Computed values

Within r²SCAN, the calcium platinum silicide CaPt5Si12 (space group C2/m) is found to have a bulk modulus K of 143 GPa.